formula	symmetry	functional	E_form [eV per atom]
CuCoV2O7	C2	PBE+U	-1.91
PrCoBi	Pnma	GGA-PBE	-0.34